formula & space group & system & method & remark & result & lab value \\
\hline
K2TaVO6 & Amm2 & -2.25% biaxial strain in the (001) plane, other dimensions held & DFT (PBEsol) & doubtful & hole conductivity effective mass (directional harmonic mean) 1.585 m_e; energy difference ΔE with respect to the unstrained lattice 15.00 meV per atom & - \\
Cs$_{2}$SiSe$_{3}$ & C2/m, monoclinic & shear strain of +3.6% between the [001] and [010] directions & PBE+D3(BJ) & - & hole conductivity effective mass (directional harmonic mean) 1.473 m_e & - \\
HfTi$_{3}$S$_{8}$ & I$\bar{4}$2m, tetragonal & - & AM05 & doubtful: the gap is so narrow that the bands may be inverted & hole conductivity effective mass (directional harmonic mean) 0.340 m_e & - \\
AlBNAs & P$\bar{6}$m2, hexagonal & - & PBE+D3(BJ) & - & hole conductivity effective mass (directional harmonic mean) 0.155 m_e & - \\
Na$_{4}$SnS$_{4}$ & P$\bar{4}$2$_{1}$c, tetragonal & -2% uniaxial deformation along [110] & DFT-LDA & - & hole conductivity effective mass (directional harmonic mean) 0.889 m_e; energy difference ΔE with respect to the unstrained lattice 1.041 meV per atom; uniaxial stress (tension positive) -0.825 GPa & - \\
In$_{2}$AlGaO$_{6}$ & R3, rhombohedral & (0001)-plane biaxial strain: -3%, cell clamped out of plane & DFT (PBE) & doubtful & hole conductivity effective mass (directional harmonic mean) 2.415 m_e; energy difference ΔE with respect to the unstrained lattice 31.86 meV per atom & - \\
HfTi$_{3}$O$_{8}$ & C2/m, monoclinic & +0.75% uniaxial deformation along [001] & optB86b-vdW & - & hole conductivity effective mass (directional harmonic mean) 3.073 m_e & - \\
Pb4Zr2Sb2O13 & Imm2 & - & DFT (PBE) & doubtful & hole conductivity effective mass (directional harmonic mean) 0.949 m_e & - \\
Al8P5As3 & Pm & - & DFT (PBE) & - & hole conductivity effective mass (directional harmonic mean) 0.354 m_e & - \\
Al$_{2}$AsSb & R3m, rhombohedral & biaxially strained by +1.6% in the (0001) plane & PBE+D3 & - & hole conductivity effective mass (directional harmonic mean) 0.177 m_e; avg. in-plane stress (+ = tension) 1.950 GPa & - \\
AlB$_{5}$N$_{6}$ & Cm, monoclinic & (001)-plane biaxial strain: +2.4%, cell clamped out of plane & DFT-LDA & doubtful & hole conductivity effective mass (directional harmonic mean) 1.129 m_e & - \\
In$_{2}$AlN$_{3}$ & P3m1, trigonal & biaxially strained by +2% in the (0001) plane & PBEsol+D3 & - & hole conductivity effective mass (directional harmonic mean) 0.257 m_e; energy difference ΔE with respect to the unstrained lattice 8.883 meV per atom; avg. in-plane stress (+ = tension) 4.911 GPa & - \\
WMoS$_{2}$Te$_{2}$ & Cm, monoclinic & - & rev-vdW-DF2 & - & hole conductivity effective mass (directional harmonic mean) 1.462 m_e & - \\
LuScB2S6 & R-3 & - & DFT (PBEsol) & - & hole conductivity effective mass (directional harmonic mean) 0.564 m_e & - \\
karrooite (MgTi$_{2}$O$_{5}$) & - & - & LAK & - & hole conductivity effective mass (directional harmonic mean) 1.082 m_e & - \\
Sr$_{3}$HfZrO$_{7}$ & I4mm, tetragonal & - & DFT (PBEsol) & - & hole conductivity effective mass (directional harmonic mean) 1.361 m_e & - \\
CdSiO$_{3}$ & R32, rhombohedral & - & DFT (r2SCAN) & - & hole conductivity effective mass (directional harmonic mean) 1.300 m_e & - \\
gamma-WO$_{3}$ & - & biaxially strained by +0.8% in the (001) plane & DFT (PBEsol) & doubtful & hole conductivity effective mass (directional harmonic mean) 1.754 m_e & - \\
Sc$_{2}$InGaS$_{6}$ & Cm, monoclinic & biaxially strained by +1% in the (001) plane & DFT-LDA & - & hole conductivity effective mass (directional harmonic mean) 0.684 m_e & - \\
NaLi$_{2}$F$_{3}$ & P2/m, monoclinic & - & DFT-LDA & doubtful & hole conductivity effective mass (directional harmonic mean) 2.517 m_e & - \\
Mg$_{2}$CdZnS$_{4}$ & P3m1, trigonal & - & DFT (r2SCAN) & - & hole conductivity effective mass (directional harmonic mean) 0.639 m_e & - \\
HfO$_{6}$SnZr & P3m1, trigonal & - & PW91 & - & hole conductivity effective mass (directional harmonic mean) 0.990 m_e & - \\
Cd$_{3}$SeTe$_{2}$ & Imm2, orthorhombic & biaxially strained by -0.75% in the (010) plane & r²SCAN+rVV10 & - & hole conductivity effective mass (directional harmonic mean) 0.211 m_e; energy difference ΔE with respect to the unstrained lattice 0.925 meV per atom; avg. in-plane stress (+ = tension) -0.517 GPa & - \\
HfZrO$_{4}$ & P2$_{1}$/m, monoclinic & - & DFT (PBE) & doubtful & hole conductivity effective mass (directional harmonic mean) 1.645 m_e & - \\
CdPb$_{2}$Te$_{3}$ & C2, monoclinic & - & rev-vdW-DF2 & - & hole conductivity effective mass (directional harmonic mean) 0.285 m_e; G$_{VRH}$ 14.93 GPa; aggregate Young's modulus Y (VRH) 38.67 GPa; VRH Poisson's ratio 0.295; polycrystalline P-wave velocity 2.689 km/s & - \\
CdZnBr$_{4}$ & - & sheet & DFT (PBEsol) & doubtful & hole conductivity effective mass (directional harmonic mean) 0.957 m_e & - \\
Sb$_{2}$AsPO$_{10}$ & C2, monoclinic & - & revPBE+D3(BJ) & doubtful & hole conductivity effective mass (directional harmonic mean) 2.779 m_e & - \\
Al$_{4}$P$_{3}$Sb & Cm, monoclinic & shear strain of +1.2% between the [010] and [001] directions & DFT (PBEsol) & doubtful & hole conductivity effective mass (directional harmonic mean) 0.282 m_e & - \\
Sr$_{2}$SbCl & P3m1, trigonal & - & DFT (r2SCAN) & doubtful & hole conductivity effective mass (directional harmonic mean) 0.988 m_e & - \\
SrSn2O3 & P21/m & - & DFT (PBEsol) & - & hole conductivity effective mass (directional harmonic mean) 0.821 m_e & - \\
wurtzite GaP & - & biaxially strained by +1.5% in the (0001) plane & DFT (PBEsol) & - & hole conductivity effective mass (directional harmonic mean) 0.256 m_e; energy difference ΔE with respect to the unstrained lattice 5.506 meV per atom; avg. in-plane stress (+ = tension) 2.851 GPa & unstrained GaP (F-43m): hole mass = 0.5 m_e (mean value) \\
CsBaBr3 & Pnma & on the lattice of CsPbBr3 & DFT (PBEsol) & - & hole conductivity effective mass (directional harmonic mean) 2.176 m_e & - \\